DFT results

| Formula | Space group | Case | Functional | Largest shift of a host atom [Å] |
|---|---|---|---|---|
| CuIn₂O₄ | #227 | Oᵢ⁰, 28-atom cell | PBE | 0.367 |
| ordered Hf₀.₇₅Zr₀.₂₅O₂ | #25 | V(O)⁰ (site 3 of 6), 24-atom cell | r²SCAN | 0.090 |
| gray As | #166 | Heᵢ⁰, 32-atom cell | PBEsol | 0.166 |
| rock-salt AgBr | Fm-3m | neutral Br interstitial, 32-atom cell | PBE | 0.770 |
| cubic AsB | #216 | Liᵢ⁰, 54-atom cell | PBE | 0.055 |
| rutile-type O₂Ru | - | Cᵢ⁰, 24-atom cell | PBEsol | 1.275 |
| ordered Hf₀.₅Zr₀.₅N | #187 | Oᵢ⁰, 36-atom cell | PBEsol | 0.269 |
| Chevrel-phase LaMo₆S₈ | - | Laᵢ⁰, 30-atom cell | r²SCAN | 0.602 |
| ordered Ga₀.₅Al₀.₅N | #156 | Alᵢ⁰, 36-atom cell | PBE | 1.171 |
| Pb5S4Se | C2/m | neutral Li interstitial, 30-atom cell | PBEsol | 0.288 |
| pyrite-type PdSb₂ | - | Sbᵢ⁰, 24-atom cell | PBEsol | 1.237 |
| NbO₅V | #9 | Vac(O)⁰ (site 1 of 5), 28-atom cell | PBE | 0.496 |
| NbP | #109 | Nbᵢ⁰, 36-atom cell | PBEsol | 2.096 |
| ordered Hf₀.₅Zr₀.₅O₂ | #88 | Zrᵢ⁰, 24-atom cell | PBEsol | 0.227 |
| W7Mo | C2/m | neutral H interstitial, 32-atom cell | r²SCAN | 0.066 |
| As₂Ga₃P | #44 | Pᵢ⁰, 30-atom cell | PBEsol | 1.352 |